Calculated properties

We ran rev-vdW-DF2 on the reaction cyclo[C(CH2CH3)CH2CH2CHCH]* → EtCpH* + H* on Co(0001) (EtCpH: 1-ethylcyclopentadiene) and found that its r(C···H) of the scissile bond in the transition structure is 1.48 Å, its TS imaginary mode frequency with a frozen slab (absolute value) is 666 cm⁻¹, its total net Bader charge of the adsorbed species in the TS geometry is -0.52 e and its zero-point energy correction to the forward activation energy is -0.14 eV. We ran rev-vdW-DF2 on the surface reaction CH₂NH₂_ads → CHNH₂_ads + H_ads on single-crystal Mo(111) and found that its r(C···H) of the scissile bond in the transition structure is 1.65 Å, its TS imaginary mode frequency with a frozen slab (absolute value) is 801 cm⁻¹, its total net Bader charge of the adsorbed species in the TS geometry is -0.73 e and its zero-point energy correction to the forward activation energy is -0.15 eV. When the reaction cyclo[C(C(CH2)2)CH(O)CHC(CH2)CHCH]* → cyclo[C(C(CH2)2)CH(O)CHC(CH)CHCH]* + H* on Ru(0001) is calculated with rev-vdW-DF2, the r(C···H) of the scissile bond in the transition structure is 1.60 Å, the TS imaginary mode frequency with a frozen slab (absolute value) is 816 cm⁻¹, the total net Bader charge of the adsorbed species in the TS geometry is -1.32 e and the zero-point energy correction to the forward activation energy is -0.17 eV. When the reaction cyclo[C(CH2CH3)CH2CH2CH2CH]* → cyclo[C(CH2CH3)CH2CH2CHCH]* + H* on Ni/Si-terminated NiSi(111) is calculated with rev-vdW-DF2, the r(C···H) of the scissile bond in the transition structure is 1.77 Å, the TS imaginary mode frequency with a frozen slab (absolute value) is 406 cm⁻¹, the total net Bader charge of the adsorbed species in the TS geometry is -1.13 e and the zero-point energy correction to the forward activation energy is -0.18 eV. When the surface reaction C₂H₆_ads → C₂H₅_ads + H_ads on single-crystal Rh(111) is calculated with rev-vdW-DF2, the r(C···H) of the scissile bond in the transition structure is 1.55 Å, the TS imaginary mode frequency with a frozen slab (absolute value) is 887 cm⁻¹, the total net Bader charge of the adsorbed species in the TS geometry is 0.01 e and the zero-point energy correction to the forward activation energy is -0.14 eV. We ran rev-vdW-DF2 on CH₂CCH(ads) → CHCCH(ads) + H(ads) on CoSi₂(110) with mixed Co/Si termination and found that its r(C···H) of the scissile bond in the transition structure is 1.76 Å, its TS imaginary mode frequency with a frozen slab (absolute value) is 708 cm⁻¹, its total net Bader charge of the adsorbed species in the TS geometry is -2.05 e and its zero-point energy correction to the forward activation energy is -0.20 eV. When conversion of the ring species cyclo[CCCH₂CH₂CCHCH₂CH]* to cyclo[CCCH₂CH₂CCCH₂CH]* with release of H* onto Ir(111) is calculated with rev-vdW-DF2, the r(C···H) of the scissile bond in the transition structure is 1.39 Å, the TS imaginary mode frequency with a frozen slab (absolute value) is 592 cm⁻¹, the total net Bader charge of the adsorbed species in the TS geometry is -0.50 e and the zero-point energy correction to the forward activation energy is -0.12 eV. When the surface reaction CHCHCCH_ads → CHCCHC_ads + H_ads on single-crystal Cu(111) is calculated with rev-vdW-DF2, the r(C···H) of the scissile bond in the transition structure is 1.80 Å, the TS imaginary mode frequency with a frozen slab (absolute value) is 894 cm⁻¹, the total net Bader charge of the adsorbed species in the TS geometry is -1.07 e and the zero-point energy correction to the forward activation energy is -0.17 eV. When CH₃CHCH(ads) → CH₃CCH(ads) + H(ads) on Si-terminated RhSi(011) (MnP type, axes b < a < c) is calculated with rev-vdW-DF2, the r(C···H) of the scissile bond in the transition structure is 1.54 Å, the TS imaginary mode frequency with a frozen slab (absolute value) is 1044 cm⁻¹, the total net Bader charge of the adsorbed species in the TS geometry is -1.30 e and the zero-point energy correction to the forward activation energy is -0.19 eV. We ran rev-vdW-DF2 on H elimination from cyclo[C(CH₂CH₃)CH₂CH₂CH₂CH₂]* to give cyclo[C(CH₂CH₃)CH₂CH₂CH₂CH]* + H* on the Si-terminated (011) face of IrSi (b < a < c) and found that its r(C···H) of the scissile bond in the transition structure is 1.86 Å, its TS imaginary mode frequency with a frozen slab (absolute value) is 188 cm⁻¹, its total net Bader charge of the adsorbed species in the TS geometry is -0.25 e and its zero-point energy correction to the forward activation energy is -0.15 eV. We ran rev-vdW-DF2 on the reaction Ti(N(CH3)2)4* → Ti(CH3NCH2)(N(CH3)2)3* + H* on Si-terminated C49-TiSi2(021) (axes a < c < b) and found that its r(C···H) of the scissile bond in the transition structure is 1.75 Å, its TS imaginary mode frequency with a frozen slab (absolute value) is 856 cm⁻¹, its total net Bader charge of the adsorbed species in the TS geometry is -1.04 e and its zero-point energy correction to the forward activation energy is -0.19 eV. We ran rev-vdW-DF2 on the reaction dmbd* → CH3C(CH2)C(CH2)CH2* + H* on Al-terminated RuAl(100) (dmbd: 2,3-dimethylbutadiene) and found that its r(C···H) of the scissile bond in the transition structure is 1.63 Å, its TS imaginary mode frequency with a frozen slab (absolute value) is 1238 cm⁻¹, its total net Bader charge of the adsorbed species in the TS geometry is -2.09 e and its zero-point energy correction to the forward activation energy is -0.19 eV. When the surface reaction CH₃CH(CH₃)NCHCNC(CH₂)CH₂_ads → CH₃CH(CH₂)NCHCNC(CH₂)CH₂_ads + H_ads on single-crystal Ni(111) is calculated with rev-vdW-DF2, the r(C···H) of the scissile bond in the transition structure is 1.59 Å, the TS imaginary mode frequency with a frozen slab (absolute value) is 730 cm⁻¹, the total net Bader charge of the adsorbed species in the TS geometry is -1.10 e and the zero-point energy correction to the forward activation energy is -0.18 eV. We ran rev-vdW-DF2 on (CH₃)₃CNH₂(ads) → CH₃C(CH₂)(CH₃)NH₂(ads) + H(ads) on TiN(100) with mixed N/Ti termination and found that its r(C···H) of the scissile bond in the transition structure is 1.58 Å, its TS imaginary mode frequency with a frozen slab (absolute value) is 770 cm⁻¹, its total net Bader charge of the adsorbed species in the TS geometry is -0.12 e and its zero-point energy correction to the forward activation energy is -0.15 eV.